PbBiO2F [P2_1/m, monoclinic], ε = +1.5% along [001], all other strain components zero; DD-r2SCANH; calculated smallest direct gap: 4.229 eV
RuBiSe [P2_1/c, monoclinic]; PBEsol (remark: doubtful); static permittivity: 42.5
Zr3O4 [I4/mmm]; HISS; density of states within about 0.2 eV of the Fermi level: 0.169 states/eV per atom
Sn3TeS3Se2 [P3m1, trigonal]; vdW-DF2; density of states within about 0.2 eV of the Fermi level: 0.241 states/eV per atom
C54 TiSi2, +1.2% uniaxial deformation along [001]; PBEsol; resistivity at 300 K: 11.1 μΩ cm [experiment: unstrained TiSi2 (Fddd): resistivity = 16.1 μΩ cm]
LaSe2Cl2 [C2/m, monoclinic]; rVV10; energy of formation: -1.63 eV per atom
GaB3N4 [P-43m, cubic]; HSE06; calculated band gap: 5.01 eV
InAl3PSb3 [R3m, rhombohedral], -3% uniaxial deformation along [11-20]; r2SCAN+D3(BJ); calculated smallest direct gap: 0.549 eV